Within LAK on r²SCAN geometries, a Zn atom (bonded to 4 O at 1.94 to 2.09 Å) in a-InGaZnO<sub>4</sub> model prepared by cooling at 3 K/ps (pristine structure from quench run 4) (remark: such values missed their lab check; a learned potential made the glass) is found to have a ⁶⁷Zn quadrupolar coupling constant C_Q of 31.6 MHz.